We ran r2SCAN on fluorine incorporated in place of oxygen in an amorphous Ga-Zn-O network (Ga-to-Zn ratio of 1 to 2) (q = -1, F⁻ + 2 e⁻ trapped nearby, d(F–Ga) = 1.86 Å, d(F–Zn) = 2.08 Å) (remark: a learned potential made the glass) and found that its highest harmonic wavenumber of the defect's atoms, with the host held is 470 cm-1 and its Bader charge of that F is -0.79 e.